Simulation summary

formula & symmetry & case & functional & result \\
\hline
cobalt disilicide & Fm3̄m & fluorite-type structure, in shear on (110) along [1-10], other stresses relaxed & r2SCAN & relative change in shear-plane spacing at 1.4% shear strain 0.0 %; relative change in shear-plane spacing at 3.5% shear strain 0.1 %; relative change in shear-plane spacing at 7% shear strain 0.3 %; relative change in shear-plane spacing at 10.5% shear strain 0.7 %; relative change in shear-plane spacing at 14% shear strain 1.0 %; relative change in shear-plane spacing at 17.5% shear strain 1.5 % \\
zirconium oxide & P2₁/c & baddeleyite structure, axes a < b < c, β = 99°, in shear on (110) along [00-1], other stresses relaxed & r2SCAN & relative change in shear-plane spacing at 11.4% shear strain -0.1 %; relative change in shear-plane spacing at 11.8% shear strain 0.0 %; relative change in shear-plane spacing at 12.2% shear strain 0.1 % \\